Calculated properties

When the recoil ejection of SiH2 from the surface of (2×1)-reconstructed Si$_{0.5}$Ge$_{0.5}$(100) surface with one H bonded to each dimer atom and 0.8 HCl per nm² added afterward (kick along the outward normal to the group SiH2 as a whole, which has 2 Si-Si bonds to the surface and whose Si lies 1.84 Å below the highest atom, 1.22 nm² cell at 0 K) is calculated with RPBE on r²SCAN geometries (remark: not checked against measurements), the unrelaxed binding energy of SiH$_2$ (cost of removal as a neutral unit, all atoms fixed) is 4.41 eV.
We ran HSE06 on r²SCAN geometries on the recoil ejection of SiF from the surface of hydrogen-terminated silicon (100)-(2×1) with singly capped dimer atoms and 0.8 × 10¹⁴ cm⁻² of fluorine in place of hydrogen (kick along the outward normal to the group SiF as a whole, which has 3 Si-Si bonds to the surface and whose Si lies 1.51 Å below the highest atom, 1.18 nm² cell at 0 K) (remark: the same calculation in r2SCAN missed its lab check on differences between elements' cohesive energies) and found that its unrelaxed binding energy of SiF (cost of removal as a neutral unit, all atoms fixed) is 6.47 eV.
We ran PBEsol on r²SCAN geometries on the recoil ejection of TiO from the surface of initially bare TiN(100), then modified (N replaced by 2 O: 1.4 per nm²) (kick along the outward normal to the group TiO as a whole, which has 4 Ti-N and 1 Ti-O bonds to the surface and whose Ti lies 1.65 Å below the highest atom, 0.71 nm² cell at 0 K) (remark: not checked against measurements) and found that its unrelaxed binding energy of TiO (cost of removal as a neutral unit, all atoms fixed) is 7.84 eV.
When the recoil ejection of NH from the surface of β-Si3N4(0001) with 6.0 F and 6.0 NH per nm² (kick along the outward normal to the group NH as a whole, which has 2 N-Si bonds to the surface and whose N lies 1.32 Å below the highest atom, 1.50 nm² cell at 0 K) is calculated with DFT-r2SCAN (remark: not checked against measurements), the unrelaxed binding energy of NH (cost of removal as a neutral unit, all atoms fixed) is 7.62 eV.
When the recoil ejection of Cl from the surface of α-cristobalite SiO2(101) with 4.9 single silanols per nm², then modified (added HCl: 1.2 per nm²) (kick along the outward normal to the Cl atom, which has no covalent bonds to the surface and is outermost, 1.63 nm² cell at 0 K) is calculated with r²SCAN+rVV10 on r²SCAN geometries (remark: not checked against measurements; it's an ion on the surface but leaves neutral, so this includes moving an electron), the unrelaxed removal energy of neutral Cl (all atoms fixed) is 5.70 eV.